Computed values

According to HSE06+SOC, PbZrS3 [Pnma] has a 900 K conductivity-to-relaxation-time ratio (undoped) of 4.8e-05 ×10¹⁸ per Ω m s. According to r²SCAN+SOC, Cs3BAs2 [C2/c] has a 900 K conductivity-to-relaxation-time ratio (undoped) of 7.9e-05 ×10¹⁸ per Ω m s. At the r²SCAN+SOC level, Na3AuO2 [P42/mnm] (remark: The holes are so heavy that they may hop rather than move in bands, which the calculation assumes) shows a 900 K conductivity-to-relaxation-time ratio (undoped) of 5.3e-05 ×10¹⁸ per Ω m s. According to r²SCAN+SOC, ordered Sn0.5Ge0.5Te [Pnma] (remark: The undoped crystal's own electrons and holes change the coefficient by 10 μV/K or more up to 10¹⁸ per cm³ at 300 K, up to 10¹⁹ at 600 K and up to 10²⁰ at 900 K, and the second set's often at heavier doping and lower temperature too. Those values, of which some even have their sign reversed, hang on the gap, and on giving electrons and holes the same relaxation time. r2SCAN usually makes a gap too narrow. HSE06 gives these bands a gap of 0.47 eV) has a 300 K conductivity-to-relaxation-time ratio (undoped) of 0.024 ×10¹⁸ per Ω m s, a 600 K conductivity-to-relaxation-time ratio (undoped) of 0.70 ×10¹⁸ per Ω m s and a 900 K conductivity-to-relaxation-time ratio (undoped) of 2.7 ×10¹⁸ per Ω m s. According to HSE06+SOC, CdC6O4Cl2·3H2O [C2/c] has a 900 K conductivity-to-relaxation-time ratio (undoped) of 1.3e-05 ×10¹⁸ per Ω m s. According to r²SCAN+SOC, BaLaCuSe3 [Cmcm] has an intrinsic a-axis conductivity per unit relaxation time (σa/τ) at T = 600 K of 1e-05 ×10¹⁸ per Ω m s, an intrinsic b-axis conductivity per unit relaxation time (σb/τ) at T = 600 K of 5.3e-06 ×10¹⁸ per Ω m s and a c-axis electrical conductivity per relaxation time σ/τ of the undoped material at 600 K of 4.4e-06 ×10¹⁸ per Ω m s. At the HSE06+SOC level, PtGeS3 [C2/m] shows an intrinsic conductivity normalised by the scattering time τ along the axis of highest σ at 900 K of 2.3e-05 ×10¹⁸ per Ω m s, an undoped electrical conductivity over relaxation time along the second principal axis at 900 K of 1.6e-05 ×10¹⁸ per Ω m s and an undoped electrical conductivity normalised by relaxation time τ (third principal axis, 900 K) of 1.6e-05 ×10¹⁸ per Ω m s. According to r²SCAN+SOC, In2WO6 [P42/mnm] has an intrinsic a-axis conductivity per unit relaxation time (σa/τ) at T = 900 K of 1.5e-05 ×10¹⁸ per Ω m s and a c-axis electrical conductivity per relaxation time σ/τ of the undoped material at 900 K of 3.2e-05 ×10¹⁸ per Ω m s. At the r²SCAN+SOC level, Ag2SiS3 [P21/c] shows a 900 K conductivity-to-relaxation-time ratio (undoped) of 0.00010 ×10¹⁸ per Ω m s. At the r²SCAN+SOC level, Ti7Sn3O20 [Cmmm] shows an intrinsic a-axis conductivity per unit relaxation time (σa/τ) at T = 900 K of 1.2e-05 ×10¹⁸ per Ω m s, an intrinsic b-axis conductivity per unit relaxation time (σb/τ) at T = 900 K of 8.4e-06 ×10¹⁸ per Ω m s and a c-axis electrical conductivity per relaxation time σ/τ of the undoped material at 900 K of 1.2e-05 ×10¹⁸ per Ω m s. At the HSE06+SOC level, Sn4GeTe4Se [R3m] shows a c-axis electrical conductivity per relaxation time σ/τ of the undoped material at room temperature of 0.052 ×10¹⁸ per Ω m s, a c-axis electrical conductivity per relaxation time σ/τ of the undoped material at 600 K of 0.64 ×10¹⁸ per Ω m s and a c-axis electrical conductivity per relaxation time σ/τ of the undoped material at 900 K of 2.2 ×10¹⁸ per Ω m s. According to HSE06+SOC, SrCa2Te3 [P-3m1] has a 900 K conductivity-to-relaxation-time ratio (undoped) of 2.8e-05 ×10¹⁸ per Ω m s. At the HSE06+SOC level, Bi2WO6 [P42/mnm] shows an intrinsic a-axis conductivity per unit relaxation time (σa/τ) at T = 900 K of 1.9e-05 ×10¹⁸ per Ω m s and a c-axis electrical conductivity per relaxation time σ/τ of the undoped material at 900 K of 3.3e-05 ×10¹⁸ per Ω m s. At the r²SCAN+SOC level, BiCuP2Se6 [R-3] (remark: The undoped crystal's own electrons and holes change the coefficient by 10 μV/K or more up to 10¹⁸ per cm³ at 900 K, and the second set's often at heavier doping and lower temperature too. Those values hang on the gap, and on giving electrons and holes the same relaxation time. r2SCAN usually makes a gap too narrow) shows a 600 K conductivity-to-relaxation-time ratio (undoped) of 6.4e-05 ×10¹⁸ per Ω m s. At the HSE06+SOC level, SrLa4ON4 [I4/m] shows an intrinsic a-axis conductivity per unit relaxation time (σa/τ) at T = 600 K of 2.9e-05 ×10¹⁸ per Ω m s, an intrinsic a-axis conductivity per unit relaxation time (σa/τ) at T = 900 K of 0.0040 ×10¹⁸ per Ω m s, a c-axis electrical conductivity per relaxation time σ/τ of the undoped material at 600 K of 7e-05 ×10¹⁸ per Ω m s and a c-axis electrical conductivity per relaxation time σ/τ of the undoped material at 900 K of 0.0087 ×10¹⁸ per Ω m s. According to r²SCAN+SOC, SrSn3Se4 [Pm] (remark: The undoped crystal's own electrons and holes change the coefficient by 10 μV/K or more up to 10¹⁸ per cm³ at 900 K, and the second set's often at heavier doping and lower temperature too. Those values hang on the gap, and on giving electrons and holes the same relaxation time. r2SCAN usually makes a gap too narrow. HSE06 gives these bands a gap of 0.83 eV) has a 300 K conductivity-to-relaxation-time ratio (undoped) of 1.9e-06 ×10¹⁸ per Ω m s. At the HSE06+SOC level, Ba5In4Te4S7 [Imm2] shows a 900 K conductivity-to-relaxation-time ratio (undoped) of 1.8e-05 ×10¹⁸ per Ω m s. At the HSE06+SOC level, YInSe2 [R-3m] shows a 900 K conductivity-to-relaxation-time ratio (undoped) of 0.011 ×10¹⁸ per Ω m s. According to HSE06+SOC, CuAl3As2Se2 [P-4m2] has a 900 K conductivity-to-relaxation-time ratio (undoped) of 4.4e-05 ×10¹⁸ per Ω m s. At the r²SCAN+SOC level, Ba3Sc2S6 [I4/mmm] shows an intrinsic a-axis conductivity per unit relaxation time (σa/τ) at T = 600 K of 1.7e-05 ×10¹⁸ per Ω m s and a c-axis electrical conductivity per relaxation time σ/τ of the undoped material at 600 K of 4e-08 ×10¹⁸ per Ω m s. At the r²SCAN+SOC level, Cu4Mo5O17 [P-1] (remark: The undoped crystal's own electrons and holes change the coefficient by 10 μV/K or more up to 10¹⁸ per cm³ at 600 K and up to 10²⁰ at 900 K, and the second set's often at heavier doping and lower temperature too. Those values, of which some even have their sign reversed, hang on the gap, and on giving electrons and holes the same relaxation time. r2SCAN usually makes a gap too narrow. HSE06 gives these bands a gap of 1.65 eV; The holes are so heavy that they may hop rather than move in bands, which the calculation assumes) shows an undoped electrical conductivity over relaxation time along the second principal axis at 900 K of 0.027 ×10¹⁸ per Ω m s. According to HSE06+SOC, MgTiIrGa [F-43m] has a 900 K conductivity-to-relaxation-time ratio (undoped) of 0.0026 ×10¹⁸ per Ω m s. According to HSE06+SOC, HfRh3B [Pm-3m] has a 300 K conductivity-to-relaxation-time ratio (undoped) of 0.67 ×10¹⁸ per Ω m s, a 600 K conductivity-to-relaxation-time ratio (undoped) of 4.1 ×10¹⁸ per Ω m s and a 900 K conductivity-to-relaxation-time ratio (undoped) of 9.1 ×10¹⁸ per Ω m s. At the r²SCAN+SOC level, příbramite (CuSbSe2) (remark: The undoped crystal's own electrons and holes change the coefficient by 10 μV/K or more up to 10¹⁸ per cm³ at 600 K and up to 10²⁰ at 900 K, and the second set's often at heavier doping and lower temperature too. Those values, of which some even have their sign reversed, hang on the gap, and on giving electrons and holes the same relaxation time. r2SCAN usually makes a gap too narrow) shows a 300 K conductivity-to-relaxation-time ratio (undoped) of 8.9e-06 ×10¹⁸ per Ω m s.